Simulation summary

Within r2SCAN+D3(BJ), V2PdSe6 (space group C2/m) is found to have an a-axis lattice constant of 12.96 Å, a cell length b of 3.415 Å, a length of lattice vector c of 8.304 Å, a calculated density of 6.342 g cm⁻³, a mean distance to the closest neighbouring atom of 2.470 Å and a lattice angle β of the conventional cell of 103.6 °. ordered LaAs0.8Sb0.2 (space group I4/mmm) (+1.5% isotropic strain within the (001) plane) was studied in PET-OMat-S (machine-learned potential), where its E(ε) − E(0) equals 6.274 meV per atom and its average in-plane normal stress (+ tensile, − compressive) equals 2.097 GPa. Within PBEsol+D3, POI3 (space group Pmn21) (uniaxial [001] strain of +0.5%) (remark: doubtful: it relaxed to a cell whose proportions differ from the given one's by over 8%) is found to have a volume per atom of 31.7 Å^3/atom. Within HLE17, AgAlSiTe2Se2 (space group P1) is found to have a hole effective mass (harmonic mean over directions) of 1.624 mₑ. PdRuV6 (space group Pm-3) was studied in MACE-MPA-0 (machine-learned potential) (remark: without LO-TO splitting), where its highest optical phonon frequency at Γ equals 214 cm⁻¹. Within PET-OMat-S (machine-learned potential), Al3Co2Ni (space group I4/mmm) is found to have a single-crystal elastic constant C44 of 131.4 GPa, a Poisson's ratio (Voigt–Reuss–Hill average) of 0.301, a polycrystalline longitudinal sound velocity of 6.658 km s⁻¹, a transverse sound velocity vt of the polycrystalline aggregate of 3.549 km s⁻¹ and a θD from the mean sound velocity of 518.9 K. Ni5Mn3 (space group Cmmm) (uniaxial [010] strain of -2%) was studied in PET-OMat-S (machine-learned potential), where its volume per atom equals 11.7 Å^3/atom. Within HSE06, GaIr2YCa (space group Imm2) is found to have a volume per atom of 20.2 Å^3/atom. iron(III) oxychloride (space group P2/c) was studied in rVV10+SOC, where its max. atomic spin moment ms equals 3.583 μ_B and its largest orbital moment magnitude on any atom equals 0.031 μ_B. TaLi3S3Te (space group R3m) was studied in PBEsol, where its static dielectric constant equals 4.4. Within r2SCAN, AlGaHg2Cl4 (space group Cm) is found to have a ΔEf of -1.07 eV/atom. Within r2SCAN, Bi2SnAgTe4 (space group P2/m) is found to have a distance from bismuth to the closest atom in its first coordination shell of 3.157 Å and a longest Bi bond length in the first coordination shell of 3.223 Å. Within r2SCAN0, GaNBr (space group C2/m) is found to have a computed lowest direct band-gap energy E_dir of 4.204 eV. CdI2-type hafnium(IV) telluride (uniaxial [11-20] strain of +1.6%) was studied in HSE06+D3(BJ), where its N(E) within ~0.2 eV of EF equals 0.068 states/eV per atom. Within revTPSS, Mn5Si3 (space group P63/mcm) (remark: doubtful: the average over energy may be far from the value at the Fermi level itself, and can even change the other way) is found to have a N(E) within ~0.4 eV of EF of 1.060 states/eV per atom. ZrAgP2 (space group P4/nmm) was studied in PBEsol, where its N(E) within ~0.2 eV of EF equals 0.358 states/eV per atom. Within LDA, Bi2SbS (space group R-3m) (remark: doubtful) is found to have a N(E) within ~0.2 eV of EF of 0.582 states/eV per atom and a Fermi velocity averaged over the Fermi surface of 8.895 10⁵ m/s. Within PET-MAD-S 1.6+D3(BJ) (machine-learned potential), Ga3AlSe3S (space group P3m1) is found to have a B0 of 35 GPa. RuCr3Ta2 (space group R-3m) was studied in PBEsol, where its volume per atom equals 13.8 Å^3/atom. Within r2SCAN, Mn4BeMgSe6 (space group P3m1) is found to have a max. atomic spin moment ms of 4.482 μ_B. Within N12, cubic zirconium(IV) oxide (space group Fm-3m) is found to have an energy relative to the Pbcn phase of 23.91 meV per atom. H3PSe4 (space group Cm) was studied in r2SCAN+D3(BJ), where its computed energy gap equals 2.14 eV. L12 Fe3Ga (space group Pm-3m) (+0.75% uniaxial strain along [111]) was studied in HSE06, where its total magnetic moment per atom equals 1.97 Bohr magnetons per atom. Within WC, LuAu2 (space group P6/mmm) is found to have a N(E) within ~0.4 eV of EF of 0.555 states/eV per atom.